Sn6GeSi3 in #160
functional: MS0
remark: doubtful: the k-mesh, or the interpolation on it, may be too coarse
electronic density of states near the Fermi level (within about 0.2 eV): 0.084 states/eV per atom

PtCu4In in #187, using the PtNi4In cell parameters
functional: GGA-PBEsol
electronic density of states near the Fermi level (within about 0.2 eV): 0.358 states/eV per atom

NbRu5C4 in #123
functional: LAK
remark: doubtful
electronic density of states near the Fermi level (within about 0.2 eV): 0.616 states/eV per atom

Zr2Ni3Cu3 in #155
functional: AM05
electronic density of states near the Fermi level (within about 0.2 eV): 0.433 states/eV per atom

Rh5Cu4 in #139, using the Rh5Pt4 cell parameters
functional: r²SCAN
electronic density of states near the Fermi level (within about 0.2 eV): 0.913 states/eV per atom
spin polarization around the Fermi energy: -45.42 %
maximum local spin moment: 1.074 μ_B

A15 tantalum
functional: r²SCAN
electronic density of states near the Fermi level (within about 0.2 eV): 0.770 states/eV per atom
shear modulus (VRH average): 69.21 GPa
Young's modulus E in the Hill approximation: 186.7 GPa
elastic constant C11: 316.5 GPa
elastic constant C12: 150.8 GPa
elastic constant C44: 61.35 GPa
experiment: Ta (bcc, Im-3m): shear modulus = 69.2 GPa (polycrystal, 298 K); Ta (body-centered cubic, Im-3m): Young's modulus = 186 GPa (298 K)

MnNi6Mg in #187
functional: r²SCAN
electronic density of states near the Fermi level (within about 0.2 eV): 0.654 states/eV per atom
spin polarization around the Fermi energy: -50.76 %
maximum local spin moment: 3.674 μ_B

Ni6Ga2Cd in C2/m
functional: HSE
electronic density of states near the Fermi level (within about 0.2 eV): 0.443 states/eV per atom

ZrSnSe4, atomically thin sheet, -1% in-plane biaxial strain
functional: r²SCAN
electronic density of states near the Fermi level (within about 0.2 eV): 0.138 states/eV per atom
E(ε) − E(0): 2.189 meV/atom
mean in-plane 2D stress (positive = tensile): -0.797 N/m

HfCuSi2 in #129
functional: GGA-PBEsol
electronic density of states near the Fermi level (within about 0.2 eV): 0.394 states/eV per atom
shear modulus (VRH average): 97.03 GPa
Young's modulus E in the Hill approximation: 238.5 GPa
elastic constant C11: 255.5 GPa
elastic constant C12: 106.2 GPa
elastic constant C13: 99.10 GPa

Pt5CuP in #123
functional: GGA-PBEsol
electronic density of states near the Fermi level (within about 0.2 eV): 0.772 states/eV per atom

Nb2Mg in #139
functional: HISS
electronic density of states near the Fermi level (within about 0.2 eV): 1.036 states/eV per atom
mean Fermi speed: 3.305 10⁵ m/s

La4Se3 in #166
functional: rev-vdW-DF2
electronic density of states near the Fermi level (within about 0.2 eV): 1.033 states/eV per atom

Ba2AgCu4Sb3 in P-4m2
functional: BEEF-vdW
remark: doubtful
electronic density of states near the Fermi level (within about 0.2 eV): 0.296 states/eV per atom

PtS2F2 in C2/m, at 3 GPa
functional: rev-vdW-DF2
electronic density of states near the Fermi level (within about 0.2 eV): 0.443 states/eV per atom

Sc2C in P-3m1, at 16 GPa
functional: LDA
electronic density of states near the Fermi level (within about 0.2 eV): 0.876 states/eV per atom
mean Fermi speed: 1.994 10⁵ m/s

W4Ru2CoCu in Amm2
functional: rev-vdW-DF2
electronic density of states near the Fermi level (within about 0.2 eV): 0.725 states/eV per atom

NbCu7 in #225, using the CrCu7 cell parameters
functional: vdW-DF2
electronic density of states near the Fermi level (within about 0.2 eV): 0.966 states/eV per atom

B5PBi2Sb2 in #119
functional: SCAN
electronic density of states near the Fermi level (within about 0.2 eV): 0.027 states/eV per atom

Pd5Cu3 in P4/mmm, +1.5% shear strain between [100] and [001]
functional: GGA-PBEsol
electronic density of states near the Fermi level (within about 0.2 eV): 1.122 states/eV per atom
E(ε) − E(0): 0.925 meV/atom
shearing stress (τ): 1.478 GPa

Lu5Se4S in #139, -3% isotropic strain within the (001) plane
functional: GGA-PBEsol
electronic density of states near the Fermi level (within about 0.2 eV): 0.320 states/eV per atom
avg. in-plane stress (+ = tension): -6.988 GPa

Y2SnC in #194, uniaxial strain ∥ [11-20]: -3.6%, transverse dimensions constant
functional: r²SCAN
electronic density of states near the Fermi level (within about 0.2 eV): 0.336 states/eV per atom
E(ε) − E(0): 15.66 meV/atom
uniaxial stress (tension positive): -6.307 GPa

Ba2ScBiN6 in P4/mmm, +2.4% uniaxial strain along [110]
functional: GGA-PBEsol
electronic density of states near the Fermi level (within about 0.2 eV): 1.044 states/eV per atom
E(ε) − E(0): 1.528 meV/atom
uniaxial stress (tension positive): 1.432 GPa

La4CuIn3 in #123
functional: optPBE-vdW
electronic density of states near the Fermi level (within about 0.2 eV): 0.950 states/eV per atom